formula	symmetry	case	method	remark	result
PbHfO3	R-3c	-	ωB97X	-	extinction coefficient at 589 nm 0.000; extinction coefficient at 193 nm 0.000
monoclinic HfTi3Ni4Ga2Bi2	C2	-	r2SCAN meta-GGA	doubtful	mean electron effective mass 0.74 m_e
monoclinic Ti2Pt6CuAg3	Cm	-	r2SCAN meta-GGA	-	volume 15 Å³/atom
SnSSe	-	neutral S-on-Se antisite in a sheet, 24 atoms/cell	rSCAN	-	ionization energy 6.8 eV